Computed values

Formula; System; Functional; Mean interatomic distance from Zr to the ligand's alcoholic O [Å]; Average distance from zirconium to the coordinated carboxyl oxygen [Å]; Mean Zr–O(water) bond distance [Å]; Number of solute–outer water hydrogen bonds with the solute as donor; nHB accepted from outer-shell waters
aqueous [Zr(C4H4O5)(H2O)5]²⁺ ion; "capped trigonal prismatic, singlet, ligand bound by 1 alcohol O and 1 carboxyl O, protonated at carboxyl O; ligand, in any protonation state: L-malate"; B3LYP-D4/C-PCM with 12 explicit outer waters; 2.045; 2.154; 2.210; 10; 3
aqueous species Zr(C6H5O7)(H2O)5⁺; "square antiprismatic, singlet, ligand bound by 1 alcohol O and 2 carboxyl O, protonated at carboxyl O; ligand, in any protonation state: citrate"; B3LYP-D4/C-PCM with 12 explicit outer waters; 2.074; 2.171; 2.281; 9; 6